Computed values

crystal  symmetry  case  theory  remark  result
HfVS$_3$Te  P3m1, No. 156  -  HSE06  doubtful: the k-mesh, or the interpolation on it, may be too coarse  maximum local spin moment 1.746 μB
C$_4$H$_6$N$_4$O$_3$Se$_2$  P$\bar{1}$, No. 2  -  HSE06+D3  -  calculated bandgap 4.36 eV
MnFe$_6$Co  P4/mmm, No. 123  [001] axis strained by +1.5%, remaining dimensions unchanged  MEAM (force field)  -  E(ε) − E(0) 1.946 meV atom⁻¹; stress along the uniaxial loading direction (positive for tension) 3.473 GPa
Pb$_4$SnS$_3$Se$_2$  I4/mmm, No. 139  -  PBEsol  -  E$_f$ -0.51 eV atom⁻¹